L12 NiPt3 (space group No. 221) by PBEsol → theoretical energy gap 0.0 eV
ScGaZnO4(11-20) surface (space group No. 160), 8.2 Å thick layer by PBEsol → conduction band minimum below the vacuum level 3.4 eV
AgCuBr2 (space group P3m1), (11-20) surface, 4.2 Å film by LDA (remark: doubtful: it includes the strain energy of another functional's geometry) → E_surf 0.3 J/m²
SnF2 (space group No. 225) by PET-MAD-S 1.6 (machine-learned potential) → modulus of rigidity (Hill average) 21.64 GPa, modulus of elasticity (Hill average) 59.67 GPa, C11 115.5 GPa, C12 65.43 GPa, C44 19.63 GPa, Poisson's ratio (Voigt–Reuss–Hill average) 0.379 [observed: SnF2 (monoclinic, C2/c): shear modulus 12.06 GPa (single crystal, 293 K, Hill average of single-crystal constants, ultrasonic pulse), Poisson's ratio 0.216 (single crystal, 293 K, Hill average of single-crystal constants, ultrasonic pulse)]